First-principles data

VMg₅O₆ (C2/m, #12); BLYP; net moment: 0.2 μB/atom